ordered Mg₀.₂₅Hg₀.₂₅Zn₀.₅Se in I4̄ by GLLB-SC → computed bandgap 1.8 eV
Au₃Ag₃Al₂ in P6̄2m, point defect Au_Ag (q = 0), 24-atom supercell, elemental reference states by HSE06 (remark: doubtful: it includes the strain energy of another functional's geometry) → E_f 0.0 eV
Rh₄Ni in Immm, (0 0 1) surface, film 19.7 angstroms in thickness by MS0 → D(E) averaged from about 0.2 eV below to about 0.2 eV above EF 1.524 states/eV per atom
M'-GdTaO₄, point defect C_O (3-fold site), doped with 12.5% carbon by PBEsol → unit-cell parameter a 5.175 Å, cell length b 5.497 Å, lattice constant c 5.334 Å, average distance from the dopant site to its nearest neighbor 2.114 Å, change in average atomic volume 1.214 %